Ga2AlN3 (No. 36), temperature: 300 by r²SCAN -> lattice thermal conductivity along c at 300 K by the Boltzmann equation in r2SCAN 127.48 W/(m K)
Lu2WO6 (P212121), temperature: 300 by r²SCAN -> lattice thermal conductivity along c at 300 K by the Boltzmann equation in r2SCAN 3.13 W/(m K)
AgCuCdSiSe4 (No. 82), temperature: 300 by r²SCAN -> lattice thermal conductivity along c at 300 K by the Boltzmann equation in r2SCAN 1.10 W/(m K)
Cd3BeS4 (No. 31), temperature: 300 by r²SCAN -> lattice thermal conductivity along c at 300 K by the Boltzmann equation in r2SCAN 6.22 W/(m K)
spinel ZnGa2O4 (Fd-3m), temperature: 300 by r²SCAN -> lattice thermal conductivity along c at 300 K by the Boltzmann equation in r2SCAN 23.68 W/(m K); vs lab value: thermal conductivity 22.13 W/(m K) (spinel, single crystal, 298 K)
ZrTe4 (No. 11), temperature: 300 by r²SCAN+rVV10 -> lattice thermal conductivity along c at 300 K by the Boltzmann equation in r2SCAN 1.34 W/(m K)
AgZn2InTe4 (I-4), temperature: 300 by r²SCAN+rVV10 -> lattice thermal conductivity along c at 300 K by the Boltzmann equation in r2SCAN 3.58 W/(m K), rise in the lattice thermal conductivity in r2SCAN with dispersion forces at 300 K with one isotope of each element 0.8 %
SrLaMgTaO6 (No. 4), temperature: 300 by r²SCAN -> lattice thermal conductivity along c at 300 K by the Boltzmann equation in r2SCAN 3.68 W/(m K)
Ag2ZnSiTe4 (No. 82), temperature: 300 by r²SCAN+rVV10 -> lattice thermal conductivity along c at 300 K by the Boltzmann equation in r2SCAN 1.01 W/(m K)
CuAu-ordered CuInS2 (P-4m2), temperature: 300 by r²SCAN -> lattice thermal conductivity along c at 300 K by the Boltzmann equation in r2SCAN 8.62 W/(m K); vs lab value: CuInS2 (chalcopyrite, I-42d): thermal conductivity 0.037 W/(cm K)
ordered ZnSn0.5Si0.5N2 (No. 7), temperature: 300 by r²SCAN -> lattice thermal conductivity along c at 300 K by the Boltzmann equation in r2SCAN 35.63 W/(m K)
iron diarsenide (No. 58), temperature: 300 by r²SCAN -> lattice thermal conductivity along c at 300 K by the Boltzmann equation in r2SCAN 41.33 W/(m K)
silver aluminum ditelluride (No. 122), temperature: 300 by r²SCAN -> lattice thermal conductivity along c at 300 K by the Boltzmann equation in r2SCAN 1.58 W/(m K)
strontium selenate (No. 88), temperature: 300 by r²SCAN -> lattice thermal conductivity along c at 300 K by the Boltzmann equation in r2SCAN 2.80 W/(m K)
ordered Mg0.8Zn0.2O (No. 87), temperature: 300 by r²SCAN+rVV10 -> lattice thermal conductivity along c at 300 K by the Boltzmann equation in r2SCAN 20.32 W/(m K)
LaZnSbO (P4/nmm), temperature: 300 by r²SCAN -> lattice thermal conductivity along c at 300 K by the Boltzmann equation in r2SCAN 1.41 W/(m K)
Ga4SnSb2Te (No. 82), temperature: 300 by r²SCAN+rVV10 -> lattice thermal conductivity along c at 300 K by the Boltzmann equation in r2SCAN 12.50 W/(m K)
Cu2CdSiTe2Se2 (No. 5), temperature: 300 by r²SCAN -> lattice thermal conductivity along c at 300 K by the Boltzmann equation in r2SCAN 3.53 W/(m K)
Na3LaO3 (No. 148), temperature: 300 by r²SCAN -> lattice thermal conductivity along c at 300 K by the Boltzmann equation in r2SCAN 2.23 W/(m K)
Cd3Te2S (No. 156) by r²SCAN -> lattice thermal conductivity along c at 300 K by the Boltzmann equation in r2SCAN 3.52 W/(m K)
YCuTe2 (No. 156), temperature: 300 by r²SCAN -> lattice thermal conductivity along c at 300 K by the Boltzmann equation in r2SCAN 3.10 W/(m K)
Cu2ZnSiSe2S2 (P1), temperature: 300 by r²SCAN -> lattice thermal conductivity along c at 300 K by the Boltzmann equation in r2SCAN 5.19 W/(m K)
ZnTe (F-43m), temperature: 300 by r²SCAN -> lattice thermal conductivity along c at 300 K by the Boltzmann equation in r2SCAN 19.19 W/(m K), rise in the lattice thermal conductivity in r2SCAN at 300 K with one isotope of each element 4.33 %; vs lab value: thermal conductivity 0.18 W/(cm K) (300 K, lattice part)
MgGa2SiN4 (No. 31), temperature: 300 by r²SCAN -> lattice thermal conductivity along c at 300 K by the Boltzmann equation in r2SCAN 77.95 W/(m K)
stannite Cu2CdGeTe4, temperature: 300 by r²SCAN+rVV10 -> lattice thermal conductivity along c at 300 K by the Boltzmann equation in r2SCAN 4.37 W/(m K)
CsCu2TaSe4 (Ama2), temperature: 300 by r²SCAN -> lattice thermal conductivity along c at 300 K by the Boltzmann equation in r2SCAN 1.17 W/(m K)
ordered Hg0.25Cd0.75Te (No. 215), temperature: 300 by r²SCAN -> lattice thermal conductivity along c at 300 K by the Boltzmann equation in r2SCAN 1.46 W/(m K)
Sc2UO6 (No. 150), temperature: 300 by r²SCAN -> lattice thermal conductivity along c at 300 K by the Boltzmann equation in r2SCAN 3.85 W/(m K)
BeAl2SiN4 (No. 31), temperature: 300 by r²SCAN -> lattice thermal conductivity along c at 300 K by the Boltzmann equation in r2SCAN 97.49 W/(m K)
AgZn2InSe4 (I-42m), temperature: 300 by r²SCAN -> lattice thermal conductivity along c at 300 K by the Boltzmann equation in r2SCAN 2.36 W/(m K)
HgSnS3 (C2221), temperature: 300 by r²SCAN -> lattice thermal conductivity along c at 300 K by the Boltzmann equation in r2SCAN 0.78 W/(m K)
Zn2SnS4 (No. 82), temperature: 300 by r²SCAN -> lattice thermal conductivity along c at 300 K by the Boltzmann equation in r2SCAN 9.80 W/(m K)